Computed values

Q: What does HSE12+SOC give for ZnHgSn2O6 [R3]?
A: The volume is 11.9 Å³ per atom.

Task: estimate the PBEsol result for orthorhombic Ge3 O8 Ti1 [C222, orthorhombic].
Answer: volume 10.8 Å³ per atom

Task: estimate the LDA result for rhombohedral Pt2 Rb1 Se3 [R3̄m, rhombohedral].
Answer: volume 25.4 Å³ per atom

Q: What does HSE06 give for orthorhombic Cd1 Pb2 Se1 Te2 [Imm2, orthorhombic]?
A: The volume is 30.6 Å³ per atom.

Task: estimate the PBEsol result for tetragonal Ca1 P2 Ru2 [I4/mmm, tetragonal].
Answer: volume 15.7 Å³ per atom

Task: estimate the PBEsol result for VAl [P21/m].
Answer: volume 13.9 Å³ per atom

Q: What does r2SCAN+D3(BJ)-ATM give for orthorhombic O3 Sb2 Zr3 [Cmcm, orthorhombic]?
A: The volume is 21.3 Å³ per atom.

Task: estimate the PBEsol result for Ti3Ir2CuGaAl2 [Amm2].
Answer: volume 14.6 Å³ per atom